First-principles data

Y2CaH4O2 (I4/mmm) by r2SCAN => average electron effective mass 1.17 mₑ
AgHgSI (Pmma) by r2SCAN+D4 => average electron effective mass 0.29 mₑ
Be2MgP2 (P-3m1) by r2SCAN => average electron effective mass 0.33 mₑ
orthorhombic germanium(II) sulfide by r2SCAN+rVV10 => average electron effective mass 0.34 mₑ
SrGeN2 (I-42d) by r2SCAN => average electron effective mass 0.31 mₑ
Hg2AgAsO4 (Pbam) by r2SCAN => average electron effective mass 0.28 mₑ
K2TiB2O6 (R-3m) by r2SCAN => average electron effective mass 1.74 mₑ
chalcopyrite copper thiogallate by r2SCAN => average electron effective mass 0.20 mₑ; vs lab value: electron mass = 0.13 m_e (phase-shift-difference)
CrSBr (chromium thiobromide) (P42/mmc) by r2SCAN+rVV10 => average electron effective mass 0.26 mₑ
CaSiN2 (calcium silicon nitride) (I-42d) by r2SCAN => average electron effective mass 1.70 mₑ
Cd2Ge3O8 (C2/m) by r2SCAN => average electron effective mass 0.27 mₑ
Zr2I3Cl (Pmn21) by r2SCAN+rVV10 => average electron effective mass 1.15 mₑ
ZrCuKSe3 (Cmmm) by r2SCAN => average electron effective mass 0.53 mₑ
BiI2Cl (Immm) by r2SCAN+rVV10 => average electron effective mass 0.25 mₑ
defect chalcopyrite mercury indium selenide by r2SCAN => average electron effective mass 0.14 mₑ
Mo2AsTeSe3 (P-3m1) by r2SCAN+D4 => average electron effective mass 0.88 mₑ
Li5AsO5 (C2/m) by r2SCAN => average electron effective mass 0.64 mₑ
ZrGeTe3Se (Pnma) by r2SCAN+rVV10 => average electron effective mass 0.86 mₑ
Cd2Si2SbAs3 (C2) by r2SCAN => average electron effective mass 0.09 mₑ
CaI2 (calcium diiodide) (P-3m1) by r2SCAN+rVV10 => average electron effective mass 0.76 mₑ
CrAgGeS4 (Pm) by r2SCAN => average electron effective mass 0.74 mₑ
NbPtBiO5 (Pm) by r2SCAN+rVV10 => average electron effective mass 0.79 mₑ
ZnIn2Se4 (I-4) by r2SCAN => average electron effective mass 0.15 mₑ
ReAlSi (C2/m) by r2SCAN+rVV10 => average electron effective mass 0.46 mₑ
hexagonal GeSb2Te4 (R-3m) by r2SCAN+D4 => average electron effective mass 0.15 mₑ
α-zirconium chloronitride by r2SCAN+D4 => average electron effective mass 0.57 mₑ
chalcopyrite BeGeN2 by r2SCAN => average electron effective mass 0.38 mₑ
SnWO4 (tin(II) tungstate) (C2/c) by r2SCAN => average electron effective mass 1.13 mₑ
CdSb2S3I2 (C2/m) by r2SCAN+D4 => average electron effective mass 0.45 mₑ
BiTlCs2I6 (R-3) by r2SCAN+rVV10 => average electron effective mass 0.42 mₑ
cubic spinel Zn2GeO4 (Fd-3m) by r2SCAN => average electron effective mass 0.27 mₑ
Cs2AgBiCl6 double perovskite (Fm-3m) by r2SCAN => average electron effective mass 0.39 mₑ